First-principles data

| formula | space group | case | theory | remark | result |
|---|---|---|---|---|---|
| KNaAu2Se2 | No. 38 | neutral selenium-on-gold antisite defect (Se_Au), 24-atom cell | BLYP | - | net spin moment of the cell 0.987 μB; largest spin moment on one atom 0.173 μB |
| InGaPAs | P-4m2 | Ge substituting for P (next to 4 In), 1 in 8 | r²SCAN+D3(BJ)-ATM | doubtful | net spin moment of the cell 0.259 μB; largest spin moment on one atom 0.063 μB |
| fergusonite lutetium tantalate | No. 15 | hafnium replacing lutetium (Hf_Lu), 1 in 4 | DFT (r2SCAN) | - | net spin moment of the cell 1 μB |
| Hf3GeO8 | No. 121 | scandium replacing hafnium (Sc_Hf) (8-fold site), 1 in 12 | DFT (r2SCAN) | doubtful: the moment doesn't fit the electron count, so bands are partly filled on this k-mesh | net spin moment of the cell 0.870 μB; largest spin moment on one atom 0.066 μB |
| In2MnTeO8 | No. 65 | lead replacing indium (Pb_In), 1 in 4 | DFT (PBEsol) | - | net spin moment of the cell 5.074 μB; largest spin moment on one atom 2.271 μB |
| CsLiMnTe2 | No. 119 | neutral vacancy on the manganese sublattice (V_Mn), 45-atom cell | r²SCAN+rVV10 | not the ground state | net spin moment of the cell 38 μB; largest spin moment on one atom 4.518 μB |
| kesterite-type Cu2ZnSnSe4 | - | Re substituting for Sn, 1 in 5 | DFT (r2SCAN) | - | net spin moment of the cell 1.074 μB; largest spin moment on one atom 0.598 μB |
| BeCu2SiS4 | No. 121 | iodine replacing sulfur (I_S), 1 in 20 | DFT (r2SCAN) | - | net spin moment of the cell 1 μB; largest spin moment on one atom 0.254 μB |
| wurtzite-stannite MgCu2SiS4 | - | rhenium replacing copper (Re_Cu), 1 in 8 | DFT (r2SCAN) | - | net spin moment of the cell 2 μB |
| InGa3Al3As7 | No. 160 | neutral arsenic-on-aluminum antisite defect (As_Al) (site 3 of 3), 42-atom cell | DFT (r2SCAN) | - | net spin moment of the cell 0.000 μB; largest spin moment on one atom 0.000 μB |
| BaSbH | No. 1 | silicon replacing antimony (Si_Sb) (7-fold site), 1 in 12 | AM05 | doubtful | net spin moment of the cell 0.467 μB; largest spin moment on one atom 0.184 μB |
| zinc-blende ZnS | F-43m | Re substituting for Zn, 25% Re | WC | doubtful: the moment doesn't fit the electron count, so bands are partly filled on this k-mesh | net spin moment of the cell 0.757 μB; largest spin moment on one atom 0.384 μB |
| VPtSe4 | - | phosphorus replacing selenium (P_Se) (site 3 of 4) in a sheet, 6.25% P | DFT (r2SCAN) | - | net spin moment of the cell 3 μB; largest spin moment on one atom 1.225 μB |
| RbK2Cu3As2 | No. 166 | germanium replacing arsenic (Ge_As), 1 in 8 | revM11 | - | net spin moment of the cell 1 μB; largest spin moment on one atom 0.251 μB |
| wurtzite MgSe | P63mc | Ir substituting for Mg, 4.17% Ir | DFT (r2SCAN) | - | net spin moment of the cell 3 μB; largest spin moment on one atom 1.731 μB |
| Mg2SeTe | No. 160 | bismuth replacing selenium (Bi_Se), 1 in 16 | rev-vdW-DF2 | - | net spin moment of the cell 1.005 μB; largest spin moment on one atom 0.294 μB |